DFT results

r²SCAN+rVV10 predicts that ZrCl4/a-SiO2 (4.1 F nm⁻²) (molecular adsorption, coverage 0.69 nm⁻²) (remark: not checked against measurements; one small patch, and a learned potential made the glass; the surface is metastable, as it has a lower form) has an adsorption energy E_ads (negative = exothermic) of -0.64 eV.
rev-vdW-DF2 gives HCl adsorbed on I-precovered Rh(111) with 6.0 I atoms per nm² (slab area 1.01 × 10⁻¹⁴ cm² per cell) (remark: this method missed its lab check on clean surfaces) an E_ads (negative if bound) of -0.40 eV.
r²SCAN+rVV10 gives O3 on an a-Si3N4 slab with 4.3 NH2 and 4.3 NH per nm² (molecular adsorption, coverage 0.86 nm⁻²) (remark: not checked against measurements; one small patch, and a learned potential made the glass; the surface is metastable, as it has a lower form; at best metastable, as a reacted form is lower in r2SCAN+rVV10) an adsorption energy E_ads (negative = exothermic) of -1.44 eV.
rev-vdW-DF2 predicts that pyridine adsorbed on Ir(111), with a quarter layer of O in fcc hollows (2×2) (molecular adsorption, coverage 0.98 nm⁻²) (remark: not checked against measurements; at best metastable, as a reacted form is lower in r2SCAN+rVV10) has an adsorption energy E_ads (negative = exothermic) of -1.51 eV.
RPBE//rev-vdW-DF2 predicts that CH3Cl adsorbed on N-terminated ε-TaN(10-11) (remark: the same calculation in rev-vdW-DF2 missed its lab check) has an E_ads (negative if bound) of -0.46 eV and a ΔEf (vs. CH4(g), HCl(g), H2(g)) of 0.48 eV.
r²SCAN+rVV10//rev-vdW-DF2 predicts that SiH2Cl2 adsorbed on Ni/Si-terminated NiSi(111) precovered with 0.6 iPr-dad per nm² (1.54 nm² cell, iPr-dad: 1,4-diisopropyl-1,4-diazabutadiene) (remark: the same calculation in rev-vdW-DF2 missed its lab check on clean surfaces) has an E_ads (negative if bound) of -0.47 eV.
ωB97M-V//r²SCAN+rVV10 gives tricarbonyl(2,3-dimethylbutadiene)ruthenium adsorbed on 4H-SiC(0001), with one OH on each top Si atom (molecular adsorption, coverage 1.02 nm⁻²) (remark: not checked against measurements; an idealized termination) an adsorption energy E_ads (negative = exothermic) of -0.67 eV.
rev-vdW-DF2//r²SCAN+rVV10 predicts that acetylacetone (enol) adsorbed on Ge(100)-(2×1), with one OH and one H on each dimer, and every OH on the same side of the row (molecular adsorption, coverage 0.78 nm⁻²) (remark: not checked against measurements) has an adsorption energy E_ads (negative = exothermic) of -0.64 eV.